{"compound": "reaction WOCl4(g) + CH3OH(g) → W(s) + CO(g) + 1/2 O2(g) + 4 HCl(g)", "method": "ωB97M(2) with measured sublimation enthalpies", "remark": "the same calculation in ωB97M-V missed its lab check", "ΔrH(298 K) [eV]": 4.43}
{"compound": "substitutional As at the Si dangling-bond site (three N neighbours) near the interface between Si3N4 and the polar faces of Al0.25Ga0.75N", "system": "5.1 Å into the amorphous Si3N4 from interface 2, the N face, (000-1), of Al0.25Ga0.75N against Si3N4", "method": "TASK", "remark": "one site in one model; shallow levels aren't counted", "thermodynamically stable charge state for EF at the Al0.25Ga0.75N valence band maximum [e]": 0.00, "favored charge state under n-type-limit conditions, EF = EC of Al0.25Ga0.75N [e]": -2}
{"compound": "wurtzite GaN", "space_group": "P63mc", "system": "Al on Ga's site next to Cd on Ga's site, charge 0, spin 1/2, about Cs symmetry, nucleus: Ga with 4 N at 1.92 to 1.96 Å, 5.16 Å from the atom with the most spin, mean of 2 alike", "method": "PBEsol on HSE06 geometries", "remark": "the isotropic part lacks core polarization", "⁶⁹Ga isotropic hyperfine coupling [MHz]": -11.2, "axial hyperfine coupling constant b of ⁶⁹Ga (with A∥ = a + 2b) [MHz]": 2.67}
{"compound": "N on O's site near the interface of amorphous HfO2 on amorphous InGaZn4O7", "system": "4.0 Å into the amorphous InGaZn4O7 from interface 2, at a site bonded to 1 Ga + 2 Zn", "method": "HSE06 hybrid DFT", "remark": "one site in one model", "integrated spin density in charge state -1 [μB]": 0.00, "N–Ga bond length, the shortest bond of the N atom, in charge state -1 [angstrom]": 1.846, "IAO charge of the N atom, charge state -1 [e]": -1.51}
{"compound": "amorphous ternary oxide containing gallium and zinc in a mole ratio of 2 to 1", "system": "O atom (bonded to 1 Ga and 2 Zn; 2.10 Å from the defect) at interstitial H (charge -1; as a hydroxyl; nearest metals Zn at 2.3 Å, Ga at 2.5 Å, Ga at 3.1 Å, Zn at 3.4 Å and Ga at 3.4 Å)", "method": "LAK on r²SCAN geometries", "remark": "such values missed their lab check; a learned potential made the glass; metals trap two of the electrons; the sign means little, as η is near 1", "¹⁷O QCC (C_Q) [MHz]": 3.71}
{"compound": "diffusion of N within the plane of the Σ3 (112)/[1-10] symmetric tilt GB of FCC Ir", "method": "r2SCAN meta-GGA", "remark": "this method missed its lab check", "excess energy of N on a substitutional site over the most favorable N configuration there [eV]": 0.66, "energy difference between interstitial N and the most stable state of N there [eV]": 0.00}
{"compound": "wet-etch reaction in which liquid water breaks the Ge-Ge bond of germanium modeled as a GeH2(GeH3)-GeH3 cluster", "system": "6 further explicit waters, in pure water, direct path with no adduct", "method": "PBE0-D3(BJ)/SMD//B3LYP-D4", "remark": "this method missed its lab check; no saddle was found, so a constrained structure stands in for it", "Gibbs energy at 25 °C of transition state 1 (Ge–O formation with Ge–Ge scission) with respect to the infinitely separated reactants [kJ/mol]": 161.5}
{"compound": "clean Si(001)-2×1, calculated in a cell of four dimers", "system": "neutral Pb atom on Si's site, 1.18 nm² cell", "method": "RPBE//r²SCAN+rVV10", "remark": "r2SCAN+rVV10 missed its lab check", "energy of the atom in the outermost layer relative to the ninth layer [eV]": -1.91, "energy change on moving the atom from the ninth to the second layer [eV]": -0.65, "ΔE_seg (L9 → L3, trough site between dimer rows), <0 favourable [eV]": -0.45, "segregation energy from the ninth to the third atomic layer (under a dimer row), negative if favourable [eV]": -0.25, "energy of the atom in the fourth layer between the dimer rows relative to the ninth layer [eV]": -0.29, "energy change on moving the atom from the ninth to the fourth layer, beneath a dimer row [eV]": 0.05}
{"compound": "HfO2", "space_group": "Pca21", "system": "N on O's site next to interstitial H, charge +1, spin 1/2, on the O site with 3 Hf at a mean 2.10 Å, about C1 symmetry, nucleus: Hf with 6 O at 2.02 to 2.21 Å and 1 N at 2.49 Å, 2.49 Å from the atom with the most spin", "method": "PBEsol on HSE06 geometries", "remark": "this charge is never the stable one; the electron may be partly the host's own; the isotropic part lacks core polarization", "¹⁷⁷Hf isotropic hyperfine parameter a_iso [MHz]": 9.75, "axial part (A∥ − A_iso)/2 of the ¹⁷⁷Hf hyperfine tensor [MHz]": 6.66}
{"compound": "CH3CH2O adsorbed on Mo(110) precovered with 2.3 acac per nm²", "system": "1.75 nm² cell, acac: acetylacetonate", "method": "optB88-vdW//rev-vdW-DF2", "remark": "the same calculation in rev-vdW-DF2 missed its lab check on clean surfaces; the layer has a lower arrangement that the search missed", "ΔEf (vs. CH4(g), H2O(g), H2(g)) [eV]": -0.14}
{"compound": "Al2O3 (amorphous, clean surface)", "system": "etch step *AlCl + HCl(g) → *AlCl-Cl + H (on 1 Cl) (HCl splitting its H-Cl bond; once the site has reacted with 1 HCl), at a site with one Al that starts bonded to O at 1.71, O at 1.79, O at 1.82 and Cl at 2.11 Å, 1.11 nm² cell", "method": "rev-vdW-DF2//r²SCAN+rVV10", "remark": "not checked against measurements; a lower path may exist; one patch of a glass that a learned potential made; other bonds change too; the product isn't quite the equation's", "reverse activation barrier [eV]": 0.69}
{"compound": "tetragonal SrTiO3", "space_group": "I4/mcm", "system": "substitutional Os on the Ti site, charge -1, spin 1/2, about C4h symmetry, nucleus: Ti with 6 O at 1.85 to 2.02 Å, 3.87 Å from the atom with the most spin, mean of 2 alike", "method": "DD-PBE0 on HSE06 geometries", "remark": "not checked against measurements; some of the distortion may be the host's own", "nuclear quadrupole coupling constant CQ of ⁴⁷Ti [MHz]": -11.7}
{"compound": "Al3O3N with an amorphous structure", "system": "one Ne atom, at one cell's lowest site, centred 2.2 Å from the nearest atom of the undisturbed glass, closest contact Ne to O 2.36 Å, at rest", "method": "r²SCAN+rVV10", "remark": "a learned potential made the glass", "guest harm. vib. freq. (highest, glass fixed) [1/cm]": 320, "2nd highest guest harmonic frequency in the frozen-host approximation [1/cm]": 130, "rigid-host harmonic frequency ω of guest mode 3 (in descending order of frequency) [1/cm]": 100}
{"compound": "bare rhodium (111) substrate", "system": "band of the rock of CH3 bonded to O (2 modes per cell) at the reacting site before the step OMe* + H* → MeOH (earlier: MeOH dissociates at a bond to H), 1.0 nm² cell", "method": "rev-vdW-DF2", "remark": "such values missed their lab check in r2SCAN+rVV10", "intensity-weighted average harmonic wavenumber [1/cm]": 1115}
{"compound": "Si-Si bond of SiHF-Si on an edge of an H-terminated ten-atom silicon cluster (a (100) surface model), oxidized by peroxyacetic acid in the presence of HF in water", "system": "3 further explicit waters, etchant at 1 mol/L, its parts already together, multistep oxidation", "method": "PBE0-D3(BJ)/SMD//B3LYP-D4", "remark": "this method missed its lab check; in ωB97M-V/SMD it lies below a neighboring minimum, so is no barrier from that side", "ΔG at 25 °C from the separated reactants to the first transition state (Si–O bond formation with hydrogen transfer) [kJ/mol]": 47.5}
{"compound": "HfZrO4", "space_group": "Pc", "system": "Y on Zr's site next to a vacancy of O, on the O site with 1 Hf + 2 Zr neighbours at a mean 2.11 Å, net spin 0 μB at charge +1 and 1 μB at charge 0", "method": "HSE06 hybrid DFT", "remark": "such energies were too low in their lab check", "vertical PL energy, conduction band electron captured by the defect at q = +1 [eV]": 0.55, "vertical absorption energy for exciting an electron from the defect at charge 0 to the conduction band [eV]": 2.89}
{"compound": "zincite (ZnO)", "system": "substitutional Te on the O site, charge +1, spin 1/2, about C1 symmetry, nucleus: O with 4 Zn at 1.95 to 2.01 Å, 3.18 Å from the atom with the most spin", "method": "DD-PBE0 on HSE06 geometries", "isotropic ¹⁷O HFCC [MHz]": -27.4, "¹⁷O dipolar hyperfine coupling T (A∥ = a_iso + 2T) [MHz]": -14.2, "¹⁷O quadrupole coupling constant [MHz]": -1.34, "net unpaired spin inside the atomic Voronoi polyhedron [electrons]": 0.088}
{"compound": "amorphous ternary oxide containing indium and gallium in a mole ratio of 1 to 5", "system": "O atom (bonded to 2 In and 2 Ga at 1.93 to 2.40 Å), defect-free, quenched sample 7", "method": "LAK on r²SCAN geometries", "remark": "such values missed their lab check; a learned potential made the glass; the sign means little, as η is near 1", "¹⁷O QCC (C_Q) [MHz]": -2.56}
{"compound": "Si0.75Ge0.25(001)/SiO2 heterostructure with the Si0.75Ge0.25 epitaxially strained to Si", "system": "Si atom (bonded to 3 Si at 2.35 to 2.41 Å and 1 Ge at 2.58 Å; 3.6 Å from the defect's centre; 7.7 Å into the Si0.75Ge0.25 from the interface) at a Ge vacancy (charge 0; 7.7 Å into the Si0.75Ge0.25 from the interface) in a stack", "method": "PBEsol ΔSCF on HSE06 geometries", "remark": "atoms' shifts narrowly missed their lab check; one small model of the interface; the alloy is an ordered stand-in; the frozen core made Si's shifts 12% too large in test molecules", "ΔBE (Si 2p, same atom, with defect minus without) [eV]": 0.05, "Si 2p binding-energy shift excluding final-state screening, vs. the same atom with no defect [eV]": 0.22, "final-state contribution to the Si 2p core-level shift relative to the same atom without the defect [eV]": -0.17}
{"compound": "OH-terminated SiO2(101) (α-cristobalite, single silanols, 4.9 OH nm⁻²)", "system": "etch step (*O)3SiF + HCl(g) + NH3(g) → (*O)2SiClF + *OH + NH3(g) (HCl breaking the Si-O back bond, with NH3 as the proton's relay), 1.63 nm² cell", "method": "HSE06-D3(BJ)//r²SCAN+rVV10", "remark": "r2SCAN+rVV10 missed its lab check on barriers; a higher saddle may lie on the way; a proton is already shared or passed in the adsorbed state; the saddle covers only a later part of the step", "E(TS) − E(adsorbed reactants) [eV]": 2.16}
{"compound": "SiC", "space_group": "P63mc", "system": "Sc on Si's site at the C core of the Frank partial of vacancy type, 4H polytype, Burgers vector 1/4[0001], line along ⟨11-20⟩, fault plane (0001), lowest core structure found, one defect per 12.3 Å of line", "method": "HSE06 on r²SCAN geometries", "remark": "the same calculation in r2SCAN missed its lab check in Si; the clean core has a lower form, which was corrected for", "defect–dislocation binding energy for q = -1, positive for attraction [eV]": 2.42, "defect–dislocation binding energy for q = 0, positive for attraction [eV]": 3.39}
{"compound": "otherwise adsorbate-free InAs(110) surface", "system": "reaction Ga(CH3)2* → GaCH3* + CH3* (decomposition of an adsorbed fragment; the group's CH3 moves to a surface In atom that is bonded to its site, and its Ga atom bonds to a surface As atom that is two bonds from its site) at two bonded surface atoms (In-CH3 and As-Ga(CH3)2), 1.57 nm² cell", "method": "rev-vdW-DF2//r²SCAN+rVV10", "remark": "r2SCAN+rVV10 missed its lab check on barriers", "activation barrier [eV]": 0.97, "barrier for the reverse reaction [eV]": 0.46}
{"compound": "Co(CO)3(NO)(ads) → Co(CO)3(ads) + NO(ads) on CoSi2(111) (Si termination, N precoverage 5.4 nm⁻²)", "system": "1.12 nm² cell", "method": "r²SCAN+rVV10//rev-vdW-DF2", "remark": "the same calculation in rev-vdW-DF2 missed its lab check on clean surfaces' barriers; the surface itself rearranges; the layer rearranges into a higher form than its reference, and a lower one may exist; the layer has a lower arrangement that the search missed; the barrier may be too high, as the path starts above the reactants' lowest state; the saddle has no imaginary mode on a rigid slab; may include a further rebuilding of the surface; the layer is metastable", "reaction barrier measured from the adsorbed reactant [eV]": 0.61}
{"compound": "the gas-phase protolysis Cu(P(CH3)3)Cp + CH3OH → Cu(P(CH3)3)(CH3O) + CpH", "method": "ωB97X-D3(BJ)", "molar activation entropy from infinitely separated reactants along the singlet reaction path at 1 bar and 298 K [J/(mol K)]": -167.3, "zero-point energy of the singlet transition state relative to the separated reactants [kJ/mol]": -8.0}
{"compound": "ZrB2/o-HfO2/ZrB2 stack in short circuit ((001)-oriented Pca2_1 film, B-terminated (0001) electrodes)", "system": "8 cation planes thick, AlB2-type ZrB2 strained to fit the film, abrupt single-domain model, polarization counted from cubic fluorite", "method": "RPBE on r²SCAN+rVV10 geometries", "remark": "not checked against measurements", "out-of-plane E-field in the film (negative if depolarizing) [MV/cm]": 6.4}
{"compound": "BiSbTe3", "space_group": "P2/m", "system": "substitutional B on the Te site, an ordered alloy, on the 2n site with 1 Sb + 2 Bi neighbours at a mean 3.04 Å", "method": "r²SCAN+rVV10", "nearest-neighbour B–Te distance, charge state -1 [angstrom]": 2.29, "B dopant offset from the lattice site at q = -1 [angstrom]": 0.37, "nearest-neighbour B–Te distance, charge state -3 [angstrom]": 2.27, "B dopant offset from the lattice site at q = -3 [angstrom]": 0.50}
{"compound": "isolated Pt adatom on Au(111) under 3% biaxial compressive strain", "method": "RPBE", "remark": "the same calculation in r2SCAN+rVV10 missed its lab check on metal adatoms", "ΔE_ads from the free atom (negative = exothermic) [eV]": -3.188}
{"compound": "amorphous ternary oxide containing indium and zinc in a mole ratio of 2 to 1", "system": "In atom (bonded to 5 O; 2.58 Å from the defect) at two interstitial H from a split H2 (charge 0; as one H on metal and a hydroxyl; the metals nearest to either H are Zn at 1.6 Å, Zn at 1.7 Å, In at 2.6 Å, Zn at 2.6 Å and In at 2.6 Å)", "method": "r2SCAN meta-GGA", "remark": "such values missed their lab check, which had only other elements; a learned potential made the glass", "indium-115 quadrupolar coupling C_Q [MHz]": -370, "asymmetry parameter of the nuclear quadrupole interaction": 0.74}
{"compound": "β-Si3N4(0001) (6.0 NH2/nm², 6.0 NH/nm²)", "system": "C atom (in a molecule with no bond to the surface; bonded to 3 H and N; one of 6 alike) of intact adsorbed ZrCp(NMe2)3, coverage 0.67 per nm²", "method": "PBEsol ΔSCF on r²SCAN+rVV10 geometries", "remark": "not checked against measurements", "C 1s binding energy shift with respect to C bound to 3 H and one N in gas-phase CpZr(NMe2)3 [eV]": -1.06}
{"compound": "non-crystalline In–Ga–Zn oxide with [In]:[Ga]:[Zn] = 1:4:1", "system": "O atom (bonded to 1 In, 2 Ga and 1 Zn at 1.88 to 2.27 Å), defect-free, quenched sample 8", "method": "LAK on r²SCAN geometries", "remark": "such values missed their lab check; a learned potential made the glass", "¹⁷O QCC (C_Q) [MHz]": 1.62}
{"compound": "Ge dangling bond (backed by two Si and one Ge) with added OH near the interface of SiO2 on relaxed Si0.25Ge0.75(001)", "system": "0.9 Å into the Si0.25Ge0.75 from interface 1", "method": "HISS", "remark": "one site in one model; shallow levels aren't counted; a lower structure may be missing", "q (E_VBM ≤ EF ≤ E_CBM, Si0.25Ge0.75) [e]": 0.00}
{"compound": "V_Si near the interface of HfO2 over SiO2 on Si(110)", "system": "4.4 Å into the Si from interface 1, the upper (110) face of Si against SiO2, at a site bonded to 4 Si", "method": "TASK", "remark": "one site in one model; a nearby site is lower; a lower state of another sort isn't counted; the same calculation in HSE06 missed its lab check", "E(0/-1) − EV, with EV of Si [eV]": 0.53, "E(-1/-2) − EV, with EV of Si [eV]": 0.81}